Ti₃GeC(130) (space group Cmcm) by r2SCAN -> work function 4.20 eV